First-principles data

1. hexagonal Fe₃Si (P6₃/mmc), (0001) surface plane, thickness t = 6.1 Å: v2-sregTM net moment 1.61 μB/atom
2. L12 MnPt₃ (Pm3̄m), ruthenium incorporated on the platinum sublattice, 1 in every 24 substituted: r2SCAN (remark: doubtful) lattice constant a 3.904 Å, mean distance from the doped site to its 12 nearest neighbours 2.738 Å, change in volume per atom -0.263 %
3. tetragonal Ti₃Ag₄ (I4/mmm): r2SCAN volume 16.9 Å³/atom
4. orthorhombic Pb₃O₄ (Pbam), arsenic incorporated on the lead sublattice (site 1 of 2), 1 in every 12 substituted: TPSS (remark: doubtful) net spin moment of the cell 0.333 μB, largest spin moment on one atom 0.076 μB
5. ScTeI, sulfur incorporated on the tellurium sublattice in a sheet, 1 in every 12 substituted: PBEsol (remark: doubtful) ionization energy 5.17 eV
6. tetragonal Ti₃Ru₂Pt (P4/mmm), (110) surface plane, thickness t = 4.4 Å: r2SCAN surface energy 2.01 J/m2
7. rhombohedral PdNi₂Si₄ (R3̄m), (101̄1) surface plane, thickness t = 12.6 Å: N12 (remark: doubtful: it includes the strain energy of another functional's geometry) surface energy 1.52 J/m2
8. In4Se3S, sheet: LDA (remark: doubtful: it includes the strain energy of another functional's geometry) energy of formation -0.46 eV/atom